1. Ge in Fd$\bar{3}$m, periodically ordered alloy containing 1 As_Ge per 16 Ge lattice sites, Ge$_{15}$As (F$\bar{4}$3m), uncharged cell, stretched in the [111] direction with all other strains free to relax: DFT-r2SCAN true tensile stress σ at ε = 1% 0.93 GPa, true tensile stress σ at ε = 2.5% 2.52 GPa, true tensile stress σ at ε = 5% 5.00 GPa, true tensile stress σ at ε = 7.5% 7.28 GPa, true tensile stress σ at ε = 10% 9.27 GPa, true tensile stress σ at ε = 12.5% 11.0 GPa